{"compound": "NaHgSbO4", "space_group": "I-4, #82", "method": "PBEsol", "heat of formation [eV/atom]": -1.04}
{"compound": "Zr2RhP", "space_group": "Amm2", "method": "r²SCAN", "heat of formation [eV/atom]": -1.15}
{"compound": "PdAu2In", "space_group": "P4/mmm", "method": "HSE06", "remark": "doubtful: it includes the strain energy of another functional's geometry", "heat of formation [eV/atom]": -0.37}
{"compound": "LaTaN2O", "space_group": "Ima2, #46", "method": "r²SCAN", "heat of formation [eV/atom]": -2.21}